Simulation summary

## non-crystalline InGaZnO4 formed by cooling at 270 kelvin per picosecond, Zn atom (bonded to 3 O and 1 H; to 4 O without the defect; 1.79 Å from the defect) at an O vacancy holding one H (charge +1; as H on metal; the missing O was bonded to 1 In, 1 Ga and 2 Zn; nearest metals Ga at 1.9 Å, In at 2.2 Å, Zn at 2.3 Å, Zn at 2.5 Å and Zn at 3.6 Å)
HSE06 on r2SCAN geometries results
remark: such values missed their lab check; a learned potential made the glass; includes a lasting rearrangement of the glass
quadrupole coupling C_Q of ⁶⁷Zn: -33.2 MHz